monoclinic HfO₂ (P2₁/c, No. 14), Ru substituting for Hf by r²SCAN → ruthenium Bader net charge at a total defect charge of -4 0.40 e
Hf₃Sb (I4̄, No. 82), r2SCAN structure by r²SCAN → v_F (Fermi-surface average) 1.98 ×10⁵ m/s